When O atom adsorbed on Ru(0001) at an O precoverage of 9.8 nm⁻² (1.02 nm² of surface per periodic cell) is calculated with r2SCAN+rVV10//rev-vdW-DF2 (remark: the same calculation in rev-vdW-DF2 missed its lab check on clean surfaces), the formation energy (against H2O(g) and H2(g)) is 0.32 eV and the change in adsorption energy from the clean surface (positive if weaker) is 1.04 eV.

We ran PBE0-D3(BJ)//ωB97X-D3(BJ) on the unimolecular decomposition of RuOCl4(g) to RuOCl3(g) and Cl(g) (remark: not checked against measurements) and found that its bond dissociation energy at 0 K is 1.51 eV.

When a Zn atom (bonded to 4 O; 3.31 Å from the defect) at an O vacancy holding one H (charge +1; as H on metal; the missing O was bonded to 3 In and 1 Ga; nearest metals Ga at 1.9 Å, In at 2.2 Å, In at 2.4 Å, In at 2.6 Å and Zn at 3.3 Å) in amorphous InGaZnO4 of low density (5.53 g/cm³) is calculated with r2SCAN (remark: not checked against measurements; a learned potential made the glass; includes a lasting rearrangement of the glass; without the cell's charged background, about 0.2 eV higher per unit of positive charge; with the core hole its sign may differ), the initial-state Zn 1s binding-energy shift (relative to its element's mean in the defect-free film) is -0.07 eV and the initial-state Zn 1s binding-energy shift (relative to the same atom without the defect) is -0.02 eV.

We ran r2SCAN molecular dynamics on the recoil ejection of C from the surface of bare WC(0001), ending in W (C knocked outward at 0° to the surface normal, starting 1.35 Å below the highest atom, 6 C-W bonds to the substrate, 0.88 nm² supercell at 0 K) (remark: not checked against measurements; r2SCAN probably overstates the slab's magnetism; it probably has to squeeze past another atom) and found that its threshold recoil energy is 12.2 eV and its ratio of the threshold recoil energy to the frozen-atom removal energy is 1.17.

When an O atom (bonded to 2 Ga and 1 Zn; 3.51 Å from the defect) at interstitial H (charge -1; as a hydroxyl; nearest metals Ga at 2.3 Å, Zn at 2.5 Å, Ga at 2.8 Å, Zn at 2.8 Å and Ga at 2.9 Å) in amorphous InGaZnO_x (In/Ga/Zn molar ratio 1/3/2) is calculated with LAK on r2SCAN geometries (remark: such values missed their lab check; a learned potential made the glass; metals trap two of the electrons, and in HSE06 such forms are almost never as stable as charge +1), the quadrupole coupling C_Q of ¹⁷O is 5.17 MHz.

We ran r2SCAN on Ru_Si at the (131) twin boundary in C54 TiSi2 (areal solute density 1/0.73 nm⁻², indices referred to a cell with a < b < c) (remark: not checked against measurements) and found that its Rice-Wang change in the work of separation per solute atom (negative if embrittling) (solute at its most stable site on either fracture surface) is 0.20 eV, its change in the work of separation per area (solute at its most stable site on either fracture surface) is 0.04 J/m² and its free-surface segregation energy from a substitutional site in bulk TiSi2 (negative if bound) (solute at its most stable site on either fracture surface) is -1.24 eV.

We ran transition-state theory on optB88-vdW//r2SCAN+rVV10 on MoCl5 adsorbed on a full inhibitor layer of aniline (bound by aniline → C6H6N* + ½ H2; 2.0 per nm²), less one molecule per cell, on clean W(110) surface (cell footprint 1.48 nm²) (remark: not checked against measurements; with estimated vibrations) and found that its Arrhenius activation energy of molecular desorption (400 °C) is 6.46 eV, its log10 of the rate constant of molecular desorption in s⁻¹ (250 °C) is -43.6, its log10 of the rate constant of molecular desorption in s⁻¹ (400 °C) is -29.7 and its log10 of the rate constant of molecular desorption in s⁻¹ (550 °C) is -20.9.

When the gas-phase dissociation Zr(iPr)(OMe)3⁺ → Zr(iPr)(OMe)2 + OCH3⁺ (rearranged) is calculated with ωB97M-V//ωB97X-D3(BJ) (remark: not checked against measurements), the dissociation energy at 0 K is 5.10 eV.